1. Sc4CoSb (C2/c, no. 15), neutral antisite Sb on the Sc sublattice (13-fold site), 24-atom cell, μ_i = μ_i(pure element): r2SCAN defect formation enthalpy ΔH_f -2.00 eV
2. In3GaTe2Se2 (R3m), neutral Te vacancy (site 1 of 2), 32-atom cell, from the pure elements: MACE-MPA-0+D3(BJ) (machine-learned potential) defect formation enthalpy ΔH_f 1.59 eV
3. HMnCl3 (P-1, no. 2), neutral Mn-site vacancy, 30-atom cell, μ_i = μ_i(pure element): rVV10 (remark: not the ground state) defect formation enthalpy ΔH_f 1.98 eV
4. In3GaAl3P7 (Cm), neutral In-on-Al antisite (site 2 of 3), 42-atom cell, from the pure elements: SevenNet-0 (machine-learned potential) defect formation enthalpy ΔH_f 0.76 eV
5. Cd2Zn4S3Se3 (Pmm2, no. 25), neutral Se-site vacancy (site 2 of 3), 24-atom cell, μ_i = μ_i(pure element): LDA (remark: doubtful: it includes the strain energy of another functional's geometry) defect formation enthalpy ΔH_f 3.84 eV
6. Pb2AsI (R3m, no. 160), neutral As self-interstitial, 28-atom cell, μ_i = μ_i(pure element): AM05 (remark: doubtful: it includes the strain energy of another functional's geometry) defect formation enthalpy ΔH_f 1.15 eV
7. MoRh2Co (I4/mmm, no. 139), neutral Mo-site vacancy, 32-atom cell, μ_i = μ_i(pure element): r2SCAN defect formation enthalpy ΔH_f 3.12 eV
8. CaTi2Ir2 (I4/mmm, no. 139), neutral Ca-site vacancy, 25-atom cell, μ_i = μ_i(pure element): PBEsol defect formation enthalpy ΔH_f 3.59 eV
9. RhPdIn2 (P4/mmm), neutral Pd-on-In antisite, 32-atom cell, from the pure elements: r2SCAN defect formation enthalpy ΔH_f 0.28 eV
10. Cd3Hg2ZnTe6 (Pm, no. 6), neutral Hg-site vacancy (site 2 of 2), 24-atom cell, μ_i = μ_i(pure element): PET-OMAD-S (machine-learned potential) defect formation enthalpy ΔH_f 1.75 eV
11. MnPbTeO6 (P312, no. 149), neutral F in an interstitial position, 27-atom cell, μ_i = μ_i(pure element): HSE06 (remark: not the ground state; doubtful: it includes the strain energy of another functional's geometry) defect formation enthalpy ΔH_f 1.08 eV
12. Ga3B5N4As4 (Cm, no. 8), neutral N-site vacancy (site 1 of 4), 32-atom cell, μ_i = μ_i(pure element): r2SCAN (remark: doubtful) defect formation enthalpy ΔH_f 1.83 eV
13. Hf4NiAl (P4/mcc, no. 124), neutral antisite Ni on the Al sublattice, 24-atom cell, μ_i = μ_i(pure element): PBEsol defect formation enthalpy ΔH_f 0.15 eV
14. Y4SiSe3 (I4/mmm, no. 139), neutral Se-site vacancy (site 2 of 2), 32-atom cell, μ_i = μ_i(pure element): LDA (remark: doubtful: it includes the strain energy of another functional's geometry) defect formation enthalpy ΔH_f 4.69 eV
15. CuSnSb (P3m1), neutral Sn interstitial, 27-atom cell, from the pure elements: r2SCAN (remark: doubtful) defect formation enthalpy ΔH_f -0.13 eV
16. In5Al3As8 (P222, no. 16), neutral Al-site vacancy (site 2 of 2), 32-atom cell, μ_i = μ_i(pure element): r²SCAN+D3(BJ) defect formation enthalpy ΔH_f 4.31 eV
17. K2CuPbN6O12 (Fmmm, no. 69), neutral N-site vacancy, 44-atom cell, μ_i = μ_i(pure element): HSE06 (remark: doubtful: it includes the strain energy of another functional's geometry) defect formation enthalpy ΔH_f 1.06 eV
18. PdCuTe4 (P2/m, no. 10), neutral H in an interstitial position, 24-atom cell, μ_i = μ_i(pure element): PBEsol defect formation enthalpy ΔH_f 0.67 eV
19. MnCoNi6 (C2/m, no. 12), neutral Co-site vacancy, 32-atom cell, μ_i = μ_i(pure element): PBEsol defect formation enthalpy ΔH_f 1.76 eV
20. TiTa2W5 (I4/mmm, no. 139), neutral W-site vacancy (next to 8 W), 32-atom cell, μ_i = μ_i(pure element): SG4 (remark: doubtful: it includes the strain energy of another functional's geometry) defect formation enthalpy ΔH_f 5.31 eV
21. CuInHf2O6 (R3, no. 146), neutral In-site vacancy, 40-atom cell, μ_i = μ_i(pure element): HSE06+D3(BJ) (remark: doubtful: it includes the strain energy of another functional's geometry) defect formation enthalpy ΔH_f 3.49 eV
22. PbCd2STe2 (P3m1, no. 156), neutral Cd-site vacancy (next to 4 Te), 24-atom cell, μ_i = μ_i(pure element): PET-OMat-S (machine-learned potential) defect formation enthalpy ΔH_f 2.32 eV
23. YZr3N4 (Cmmm, no. 65), neutral N-site vacancy (next to 2 Y and 4 Zr), 32-atom cell, μ_i = μ_i(pure element): PBEsol defect formation enthalpy ΔH_f 3.80 eV
24. CsAuTe (Pmma, no. 51), neutral antisite Au on the Cs sublattice, 24-atom cell, μ_i = μ_i(pure element): vdW-DF-cx (remark: doubtful: it includes the strain energy of another functional's geometry) defect formation enthalpy ΔH_f 3.68 eV
25. RuPdZnGa (F-43m), neutral Zn-on-Ga antisite, 32-atom cell, from the pure elements: PBEsol defect formation enthalpy ΔH_f 0.71 eV
26. CsMg4As3 (P4/mmm, no. 123), neutral Cs-site vacancy, 32-atom cell, μ_i = μ_i(pure element): LAK (remark: doubtful: it includes the strain energy of another functional's geometry) defect formation enthalpy ΔH_f 3.29 eV
27. MgHg4Zn3S8 (P3m1, no. 156), neutral Hg-site vacancy (site 4 of 4), 48-atom cell, μ_i = μ_i(pure element): MACE-MPA-0+D3(BJ) (machine-learned potential) defect formation enthalpy ΔH_f 2.02 eV
28. MgHfPt14 (P4/mmm, no. 123), neutral B in an interstitial position, 32-atom cell, μ_i = μ_i(pure element): r2SCAN defect formation enthalpy ΔH_f -0.41 eV
29. NbRuNiAl (I-4m2), neutral Al vacancy, 32-atom cell, from the pure elements: r²SCAN+rVV10 defect formation enthalpy ΔH_f 2.80 eV
30. Ti2TaMo2 (R-3m, no. 166), neutral Ti-site vacancy, 35-atom cell, μ_i = μ_i(pure element): MACE-MPA-0 (machine-learned potential) defect formation enthalpy ΔH_f 2.90 eV
31. V2AlN (R-3m, no. 166), neutral N self-interstitial, 28-atom cell, μ_i = μ_i(pure element): MACE-MPA-0 (machine-learned potential) defect formation enthalpy ΔH_f -1.75 eV
32. PtPd3Cu3 (R-3, no. 148), neutral antisite Pd on the Pt sublattice, 28-atom cell, μ_i = μ_i(pure element): MACE-MPA-0 (machine-learned potential) defect formation enthalpy ΔH_f 0.08 eV